{"compound": "rhombohedral tantalum niobium tungsten carbide (Ta2NbW2C5)", "space_group": "#166", "method": "CHGNet 0.3.0 (machine-learned potential)", "cell volume per atom [Å³/atom]": 11}
{"compound": "tetragonal intermetallic CuAl3", "space_group": "#123", "method": "PBEsol", "cell volume per atom [Å³/atom]": 15}